Computed values

wurtzite AlN with Ca on 25% of the cation sites and Ge on 25% of the cation sites, stress-free, one quasi-random Al24Ca12Ge12N48 cell, single domain / DFT (PBEsol) (remark: not checked against measurements) / elastic stiffness coefficient c11 (Voigt notation): 242 GPa / elastic stiffness coefficient c12 (Voigt notation): 116 GPa / elastic stiffness coefficient c13 (Voigt notation): 100 GPa / elastic stiffness coefficient c33 (Voigt notation): 233 GPa / elastic stiffness coefficient c44 (Voigt notation): 73 GPa
Al-substituted wurtzite Zn0.67Mg0.33O (cation-site fraction 4.17%) with compensating cation vacancies (cation-site fraction 2.08%), zero stress, single Zn29Mg16Al2O48 SQS, monodomain state / hybrid DFT (HSE06) (remark: not checked against measurements) / elastic stiffness coefficient c11 (Voigt notation): 202 GPa / elastic stiffness coefficient c12 (Voigt notation): 108 GPa / elastic stiffness coefficient c13 (Voigt notation): 94 GPa / elastic stiffness coefficient c33 (Voigt notation): 185 GPa / elastic stiffness coefficient c44 (Voigt notation): 46 GPa
Sc/P co-substituted Pca2₁ HfO2 (Sc on 9.38% of cation sites, P on 9.38% of cation sites), zero stress, single Hf26Sc3P3O64 SQS, single domain, axis 1 ∥ long axis, axis 3 ∥ P (fluorite reference) / DFT (r2SCAN) (remark: not checked against measurements) / elastic stiffness coefficient c11 (Voigt notation): 254 GPa / elastic stiffness coefficient c22 (Voigt notation): 308 GPa / elastic stiffness coefficient c33 (Voigt notation): 323 GPa / elastic stiffness coefficient c23 (Voigt notation): 127 GPa / elastic stiffness coefficient c13 (Voigt notation): 80 GPa / elastic stiffness coefficient c12 (Voigt notation): 98 GPa
polar orthorhombic (Pca21) ZrO2 with S on 3.12% of the anion sites, zero stress, Zr32O62S2 supercell, single domain, axis 1 ∥ long axis, axis 3 ∥ P (fluorite reference) / DFT-LDA (remark: not checked against measurements) / elastic stiffness coefficient c11 (Voigt notation): 387 GPa / elastic stiffness coefficient c22 (Voigt notation): 357 GPa / elastic stiffness coefficient c33 (Voigt notation): 335 GPa / elastic stiffness coefficient c23 (Voigt notation): 129 GPa / elastic stiffness coefficient c13 (Voigt notation): 122 GPa / elastic stiffness coefficient c12 (Voigt notation): 175 GPa